DFT results

| compound | symmetry | method | remark | ΔH_f [eV atom⁻¹] |
|---|---|---|---|---|
| cadmium mercury manganese oxide (CdHg2Mn2O5) | R3m, No. 160 | r2SCAN | - | -1.06 |
| zirconium titanium tin antimonide (Zr2Ti2SnSb) | I4mm, No. 107 | WC | - | -0.58 |
| Au4SnGe3As4 | P1, No. 1 | LDA | doubtful: it includes the strain energy of another functional's geometry | -0.06 |
| Y-Hg-Al-In compound Y6Hg2AlIn3 | I4mm, No. 107 | r2SCAN | - | -0.59 |